First-principles data

GeSi2Se6 (C2/c) by r2SCAN+rVV10 => formation energy from the elements -0.38 eV/atom
La3LuCu28O48 (Fm-3) by r2SCAN+U => V/N 9.7 Å^3/atom